DFT (PBEsol) predicts that ZrHf2SiC4 (R3m) has a volume per atom of 11 A^3/atom.